crystal  symmetry  system  functional  remark  result
K2SnTeO6  R3  neutral native Te interstitial, 30-atom supercell  r2SCANh  -  computed largest gap near E_F 2.614 eV; computed occupied-unoccupied gap 1.511 eV
NbSi4C5  P3m1  neutral C monovacancy (site 5 of 5), 70-atom supercell  DFT (r2SCAN)  -  average displacement of first-nearest-neighbor atoms away from the defect site 0.127 Å; maximum host-atom displacement Δr_max 0.191 Å
tetragonal BaTiO3  P4mm  Rb substituting for Ba, 1 in 8  DFT (r2SCAN)  doubtful: two programs disagree under PBEsol  lattice parameter c 4.164 Å
SrLaCuTe3  P21/m  -  hybrid DFT (HSE06)  -  shortest nearest-neighbor distance 2.677 Å